First-principles data

According to r²SCAN+rVV10, GeH4 adsorbed on Cl-terminated Si(100)-(2×1), one Cl per surface dimer atom (1.18 nm² surface unit cell) has a shortest distance from the molecule's Ge to the surface's Cl of 3.71 Å.